DFT results

wurtzite AlAs [P63mc], -3.6% uniaxial strain along [0001] | PBEsol on HSE06 bands+SOC (remark: doubtful) | 300 K mobility of holes in the loading direction 736.2 cm² V⁻¹ s⁻¹ | mean transverse hole mobility μh (⊥ loading axis, T = 300 K) 195.1 cm² V⁻¹ s⁻¹ [measured: unstrained AlAs (zincblende, F-43m): hole mobility = 0.02 m²/(V s) (298 K)]
Pd7Fe [Fm-3m, No. 225] | MACE-MPA-0 (machine-learned potential) | aggregate compressional wave velocity VP 4.743 km/s | transverse acoustic velocity vT in polycrystalline form 2.430 km/s | elastic-constant Debye temperature TD 327.4 K
OsRuFe2P8 [C2/m, No. 12] | SevenNet-0 (machine-learned potential) | frequency of the highest optical mode at Γ in the computed cell 398.1 cm-1 | mixing enthalpy with respect to P2/m RuFeP4 and P2/m OsFeP4 -2.012 meV per atom
Mo2P3 [P-6m2, No. 187], under biaxial strain of +1.5% in the (0001) plane | PBEsol (remark: without LO-TO splitting) | highest phonon wavenumber at q = 0 (without LO–TO splitting) 558 cm-1
RbY2InS4 [P-6m2] | DD-RSH-CAM | calculated band gap Eg 2.72 eV
Zn2GaPN4 [I-4, No. 82] | TASK | direction-averaged hole mass mh (harmonic mean) 0.985 m₀
ZrAuGa [F-43m, No. 216], +1.5% [001] uniaxial strain, lateral dimensions fixed | PBEsol | calculated lowest direct band-gap energy E_dir 0.548 eV
KInO2 [P63/mmc, No. 194] | HSE06 | calculated lowest direct band-gap energy E_dir 3.813 eV